crystal  space group  case  method  remark  result
lithium hexafluoroantimonate  #148  -  DFT-HSE06  -  theoretical direct gap Eg,dir 7.674 eV
W2Fe3Si  P63/mmc  (10-10) surface, 4.1 Å film  DFT-r2SCAN  -  density of electronic states g(E) within roughly 0.2 eV on either side of the Fermi level 0.999 states/eV per atom; spin polarization around the Fermi energy 0.00 %; highest spin moment of any atom 2.940 μB
HfAlC2  P4/mmm  neutral Hf vacancy, 32-atom cell  DFT-PBEsol  -  density of electronic states g(E) within roughly 0.4 eV on either side of the Fermi level 0.520 states/eV per atom
Zr5ScNbRh5  P1  far pair  SG4  doubtful: it includes the strain energy of another functional's geometry  pairwise interaction energy ΔE_int (positive = repulsive) -0.113 eV
Sc4SbTe2S2  #12  -  PET-OMat-S (machine-learned potential)  -  modulus of rigidity (Hill average) 32.92 GPa; E_Hill 82.34 GPa; maximum phonon frequency at Γ (simulation cell) 271.3 cm-1; ΔH_mix relative to Sc4SbTe4 (C2/m) and Sc4SbS4 (C2/m) 5.595 meV per atom; Hill-averaged Poisson ratio 0.251; longitudinal sound speed in the polycrystalline material 4.596 km s⁻¹
KAg2PSe4  I-42m  -  DFT-PBEsol  doubtful: the gap is so narrow that the bands may be inverted  conduction-band effective mass 0.15 m₀
Ni2MnGa  I4/mmm  (100) surface, 5.6 Å film  DFT-PBEsol  -  density of electronic states g(E) within roughly 0.2 eV on either side of the Fermi level 0.660 states/eV per atom; spin polarization around the Fermi energy -33.51 %; highest spin moment of any atom 3.678 μB
Ta2WAlC2  #156  Zr atom occupying a Ta lattice site (site 3 of 4), 1/16 substitution  PET-MAD-S 1.6 (machine-learned potential)  -  ΔE_sub -0.25 eV
HfRu3C  Pm-3m  Zr substituting for Hf, 1 in 8  DFT-HSE06  -  density of electronic states g(E) within roughly 0.4 eV on either side of the Fermi level 0.213 states/eV per atom
Hg2ZnTe3  #119  (100) face, 9.0 Å thick film  r²SCAN+D3(BJ)  -  γ_surf 0.30 J/m2
Ga4Al2AsSb5  #5  -  PET-OMAD-S (machine-learned potential)  -  modulus of rigidity (Hill average) 28.44 GPa; E_Hill 71.89 GPa; Hill-averaged Poisson ratio 0.264; calculated Vickers hardness (empirical relation) 4.295 GPa; longitudinal sound speed in the polycrystalline material 4.173 km s⁻¹; transverse elastic wave velocity in the polycrystal 2.364 km s⁻¹
MgCdZnSe3  #156  (11-20) face, 10.4 Å thick film  DFT-PBEsol  -  γ_surf 0.38 J/m2